First-principles data

interstitial H in amorphous In-Sn-Zn oxide (In:Sn:Zn = 3:1:2) (145-atom sample no. 3) was studied in r2SCAN + transition-state theory (remark: a learned potential made the glass; the activation energy is too high, to judge by measurements on In-Ga-Zn oxides), where its log10 of the defect's diffusivity in cm²/s (charge +1, at 100 °C) equals -16.3, its log10 of the defect's diffusivity in cm²/s (charge +1, at 200 °C) equals -13.2, its log10 of the defect's diffusivity in cm²/s (charge +1, at 300 °C) equals -11.1 and its log10 of the defect's diffusivity in cm²/s (charge +1, at 400 °C) equals -9.7.
Within HISS + transition-state theory with r2SCAN prefactors, a-InGaZnO4 containing one V_O (cooling rate = 270 K/ps) (168-atom cell, configuration 8) (remark: a learned potential made the glass; not checked against measurements; corrected for the glass's own relaxation) is found to have a log10 of the defect's diffusivity in cm²/s (charge +2, at 100 °C) of -17.9, a log10 of the defect's diffusivity in cm²/s (charge +2, at 200 °C) of -14.5, a log10 of the defect's diffusivity in cm²/s (charge +2, at 300 °C) of -12.2 and a log10 of the defect's diffusivity in cm²/s (charge +2, at 400 °C) of -10.7.
interstitial hydrogen in amorphous indium titanium oxide (In:Ti = 5:1) (155-atom cell, configuration 6) was studied in r2SCAN + transition-state theory (remark: a learned potential made the glass; the activation energy is too high, to judge by measurements on In-Ga-Zn oxides), where its log10 of the defect's diffusivity in cm²/s (charge +1, at 100 °C) equals -19.5, its log10 of the defect's diffusivity in cm²/s (charge +1, at 200 °C) equals -15.7, its log10 of the defect's diffusivity in cm²/s (charge +1, at 300 °C) equals -13.3 and its log10 of the defect's diffusivity in cm²/s (charge +1, at 400 °C) equals -11.6.
Within r2SCAN + transition-state theory, vacant O site in amorphous In–Zn oxide (In:Zn = 1:3) (153-atom cell, configuration 1) (remark: a learned potential made the glass; not checked against measurements; corrected for the glass's own relaxation) is found to have a log10 of the defect's diffusivity in cm²/s (charge +2, at 100 °C) of -20.3, a log10 of the defect's diffusivity in cm²/s (charge +2, at 200 °C) of -16.2, a log10 of the defect's diffusivity in cm²/s (charge +2, at 300 °C) of -13.7 and a log10 of the defect's diffusivity in cm²/s (charge +2, at 400 °C) of -12.0.